First-principles data

At the r2SCAN level, an O atom (neighbours Ga at 1.90 Å (which has 4 O), In at 2.20 Å (7 O), In at 2.21 Å (6 O), In at 2.57 Å (6 O); 3.27 Å from the defect) at an O vacancy (charge 0; the missing O was bonded to 2 Ga and 1 Zn; nearest metals Ga at 1.4 Å, Zn at 1.4 Å, Ga at 2.1 Å, Zn at 3.5 Å and Zn at 3.6 Å) in non-crystalline InGaZnO4 formed by cooling at 3 kelvin per picosecond (remark: not checked against measurements; a learned potential made the glass; with the core hole its sign may differ) shows an initial-state O 1s binding-energy shift (relative to its element's mean in the defect-free film) of -0.36 eV and an initial-state O 1s binding-energy shift (relative to the same atom without the defect) of -0.64 eV.